{"compound": "NH2-terminated α-cristobalite SiO2(101) (4.9 NH2/nm²)", "system": "band of the symmetric N-H stretch of NH2 bonded to Si (4 modes per cell) at the reacting site after the step N-H* + HfCl4 → N-HfCl3* + HCl, slab model with a cell area of 1.6 nm²", "method": "r2SCAN+rVV10", "remark": "not checked against measurements; one of several forms of this termination; the product may have lower forms", "IR intensity per cell with the field normal to the surface [km/mol]": 18}
{"compound": "otherwise H-covered Si(001)-2×1", "system": "band of the rock of GeH3 bonded to Ge (2 modes per cell) at the reacting site after the step GeH4(g) → GeH3* + H* (at the two atoms of one dimer (bare Si and bare Ge)), 2.4 nm² cell", "method": "rev-vdW-DF2", "remark": "not checked against measurements; the product may have lower forms", "IR intensity per cell with the field normal to the surface [km/mol]": 1.2}
{"compound": "β-Si3N4(0001) with NH2 and NH coverages of 6.0 and 6.0 nm⁻²", "system": "band of the antisymmetric N-H stretch of weakly hydrogen-bonded NH2 bonded to Si (3 modes per cell) at the reacting site before the step N-H* + HfCp(NMe2)3 → N-Hf(C5H5)(NMe2)2* + HNMe2, slab model with a cell area of 1.5 nm²", "method": "rev-vdW-DF2", "remark": "not checked against measurements", "IR intensity per cell with the field normal to the surface [km/mol]": 11}
{"compound": "HfO2(-111) (monoclinic, clean surface)", "system": "band of the antisymmetric C-H stretch of CH3 bonded to Si (6 modes per cell) at the reacting site after the step SiMe3(NMe2) → SiMe3* + NMe2*, slab model with a cell area of 1.3 nm²", "method": "DFT-PBEsol", "remark": "not checked against measurements; the product may have lower forms", "IR intensity per cell with the field normal to the surface [km/mol]": 11}
{"compound": "AlN(0001) with Al on-top site coverages θ(NH2) = 0.75 and θ(NH3) = 0.25", "system": "band of the N-H stretch of hydrogen-bonded NH3 bonded to Al (the lower in wavenumber of 2 such; 3 modes per cell), slab model with a cell area of 1.0 nm²", "method": "DFT-PBEsol", "remark": "not checked against measurements; the slab has an unscreened polarization field", "IR intensity per cell with the field normal to the surface [km/mol]": 1.2}